We ran PBEsol on cubic CuSe$_{2}$(001) surface (thickness t = 12.1 Å) and found that its mean distance to the nearest neighbour is 2.404 Å, its distance between the film's outermost nuclei is 10.43 Å and its shortest distance between two atoms is 2.357 Å.

We ran PBE+D3(BJ) on a nanosheet of SbGaSe$_{2}$Te (space group R3m, rhombohedral) (1L nanosheet) (remark: doubtful) and found that its ionization energy is 4.39 eV.